First-principles data

RPBE ΔSCF on r2SCAN+rVV10 geometries predicts that a surface Rh atom (bonded to 9 Rh, and to Cl and W of the adsorbate; 0.1 Å above the adsorbate-free surface's top heavy atom; one of 2 alike) beside the adsorbed product of the step WCl4* → WCl3* + Cl* (earlier: WCl5 dissociates at its bond to Cl) on clean Rh(111) (surface coverage 1.01 nm⁻²) (remark: its lab check passed, but had no case like this; the product may have lower forms) has a Rh 3d5/2 core-level binding energy (CLBE, Fermi-level reference, aligned to one measured peak) of 306.79 eV and a Rh 3d5/2 core-level shift with respect to the substrate line of -0.43 eV.